First-principles data

## cubic AuCo4Ta (space group F-43m, no. 216)
MACE-MPA-0 (machine-learned potential) results
lowest Γ-point phonon frequency excluding acoustic modes (imaginary reported as negative): 92.67 1/cm

## Ba2LaSbO6 (space group R-3), -1.5% biaxial strain in the (0001) plane
GGA-PBEsol results
lowest Γ-point phonon frequency excluding acoustic modes (imaginary reported as negative): -46.75 1/cm
average ε_∞: 4.368
orientationally averaged refractive index in the long-wavelength limit: 2.090
optical birefringence (extraordinary minus ordinary): -0.017

## Co7Au (space group Fm-3m)
SevenNet-0 (machine-learned potential) results
lowest Γ-point phonon frequency excluding acoustic modes (imaginary reported as negative): 65.49 1/cm

## hexagonal Fe6TiGe4Si2 (space group P6/mmm, no. 191)
PET-OMat-S (machine-learned potential) results
lowest Γ-point phonon frequency excluding acoustic modes (imaginary reported as negative): 109.5 1/cm

## trigonal PdPtTe3Se (space group P3m1, no. 156)
r²SCAN results
lowest Γ-point phonon frequency excluding acoustic modes (imaginary reported as negative): 30.50 1/cm

## tetragonal Co5USi3 (space group P4/mmm, no. 123)
PET-OMat-S (machine-learned potential) results
lowest Γ-point phonon frequency excluding acoustic modes (imaginary reported as negative): 95.20 1/cm

## Cd5ZnS5Te (space group P3m1)
MACE-MPA-0 (machine-learned potential) results
lowest Γ-point phonon frequency excluding acoustic modes (imaginary reported as negative): 20.73 1/cm

## hexagonal Al2Pu (space group P6/mmm, no. 191)
r²SCAN results
remark: not the ground state; doubtful: it relaxed to a cell whose proportions differ from the given one's by over 8%
lowest Γ-point phonon frequency excluding acoustic modes (imaginary reported as negative): 175.5 1/cm